Computed values

The (100) surface of Mo3IrPt2 [P2/m] (4.9 Å film) was studied in LDA, where its electronic density of states near the Fermi level (within about 0.2 eV) equals 0.839 states/eV per atom.

Within r²SCAN+rVV10, the (100) facet of monoclinic intermetallic Y₂Ni₂Cu₃ [C2/m, no. 12] (4.4 Å thick layer) is found to have an electronic density of states near the Fermi level (within about 0.2 eV) of 0.432 states/eV per atom.

An atomically thin sheet of monoclinic tantalum tungsten sulfide (Ta₂W₃S₁₀) [Cm, no. 8] (1-layer slab) was studied in HSE06+D3(BJ), where its electronic density of states near the Fermi level (within about 0.2 eV) equals 0.226 states/eV per atom.

The (100) surface of CeAu4Zn2 [I4/mmm] (10.4 Å film) was studied in r2SCAN, where its electronic density of states near the Fermi level (within about 0.2 eV) equals 0.360 states/eV per atom, its degree of spin polarisation around EF equals 36.16 % and its max. atomic spin moment ms equals 1.032 Bohr magnetons.

The (001) facet of tetragonal yttrium hafnium nitride (Y₂HfN₃) [I4/mmm, no. 139] (14.1 Å thick layer) was studied in HSE06, where its electronic density of states near the Fermi level (within about 0.2 eV) equals 0.242 states/eV per atom.

A thin (100)-oriented layer of intermetallic Ir₂CoZn (film thickness ~9 Å) was studied in optPBE-vdW, where its electronic density of states near the Fermi level (within about 0.2 eV) equals 1.168 states/eV per atom, its degree of spin polarisation around EF equals -13.76 % and its max. atomic spin moment ms equals 1.395 Bohr magnetons.

Within HSE12, the (110) facet of tetragonal intermetallic Nb₃Ir₄Zn [P4/mmm, no. 123] (8.1 Å thick layer) is found to have an electronic density of states near the Fermi level (within about 0.2 eV) of 0.605 states/eV per atom.

FeB4 [P63/mmc] was studied in r2SCAN, where its electronic density of states near the Fermi level (within about 0.2 eV) equals 0.277 states/eV per atom, its degree of spin polarisation around EF equals -31.66 % and its max. atomic spin moment ms equals 1.329 Bohr magnetons.

orthorhombic scandium hafnium palladium germanide (Sc₂HfPd₃Ge₃) [Amm2, no. 38] was studied in HSE06, where its electronic density of states near the Fermi level (within about 0.2 eV) equals 0.419 states/eV per atom.

Within HSE12s, the (101̄0) facet of hexagonal palladium nickel germanide (PdNiGe) [P6̄2m, no. 189] (10.8 Å thick layer) is found to have an electronic density of states near the Fermi level (within about 0.2 eV) of 0.264 states/eV per atom.

Within HSE06, the (110) facet of cubic americium phosphide [Fm3̄m, no. 225] (11.9 Å thick layer) is found to have an electronic density of states near the Fermi level (within about 0.2 eV) of 0.259 states/eV per atom, a degree of spin polarisation around EF of 99.92 % and a max. atomic spin moment ms of 5.950 Bohr magnetons.

A (0001) film of Ni2AgIn2 (about 10 Å thick (on the ordered crystal's own axes), with Al for the outermost In) was studied in HSE06, where its electronic density of states near the Fermi level (within about 0.2 eV) equals 0.414 states/eV per atom.

Within optB88-vdW, a (101) film of Mg2PdSn2 (about 9 Å thick (on the ordered crystal's own axes), with In for the outermost Mg) is found to have an electronic density of states near the Fermi level (within about 0.2 eV) of 0.317 states/eV per atom.

The (0001) facet of trigonal intermetallic Ca₂IrZn₆ [P3̄m1, no. 164] (17.9 Å thick layer) was studied in PBEsol, where its electronic density of states near the Fermi level (within about 0.2 eV) equals 0.483 states/eV per atom.

Within PBEsol, the (110) facet of tetragonal intermetallic TiMnRh₂ [P4/mmm, no. 123] (8.7 Å thick layer) is found to have an electronic density of states near the Fermi level (within about 0.2 eV) of 0.771 states/eV per atom, a degree of spin polarisation around EF of 13.81 % and a max. atomic spin moment ms of 3.919 Bohr magnetons.

The (110) facet of tetragonal ordered Ba₀.₈Sr₀.₂Zn [P4/mmm, no. 123] (8.4 Å thick layer) was studied in HSE06, where its electronic density of states near the Fermi level (within about 0.2 eV) equals 0.752 states/eV per atom.